Simulation summary

We ran r2SCAN ΔSCF on r2SCAN+rVV10 geometries on a C atom (in a molecule with no bond to the surface; bonded to H and 2 C; one of 3 alike) of intact adsorbed pyridine on amorphous SiO2 with 4.1 OH groups/nm² (coverage = 0.69/nm2) (remark: not checked against measurements; one small patch, and a learned potential made the glass; the surface is metastable, as it has a lower form) and found that its ΔEB(C 1s) vs. C bonded to H and 2 C in pyridine gas, averaged over 3 such atoms is -0.24 eV, its initial-state part of the C 1s shift (relative to C bonded to H and 2 C in gaseous pyridine, a mean over 3 such atoms) is 0.45 eV and its final-state (screening) part of the C 1s shift (relative to C bonded to H and 2 C in gaseous pyridine, a mean over 3 such atoms) is -0.69 eV.
We ran r2SCAN ΔSCF on C on O's site next to interstitial Cu in monoclinic HfO2 in P21/c (charge -1, on the O site with 4 Hf at 2.14 to 2.25 Å, atom: C with 1 Cu at 1.92 Å and 4 Hf at 2.13 to 2.22 Å, part of the defect) (remark: such values missed their lab check) and found that its ΔEB(C 1s) relative to C_i (q = +4) is -11.49 eV, its initial-state term of ΔEB(C 1s) (reference: interstitial C, defect charge +4) is -10.01 eV and its C 1s XPS shift due to final-state effects (referenced to interstitial carbon in the +4 charge state) is -1.48 eV.